Simulation summary

crystal; space group; system; theory; remark; energy difference ΔE with respect to the R3̄ arrangement having 67% dissimilar-atom pairs [meV per atom]
Ag₂TeCl₆; R3, rhombohedral; R3 atomic arrangement with 33% mixed pairs; HSE12s; doubtful: it includes the strain energy of another functional's geometry; 38.38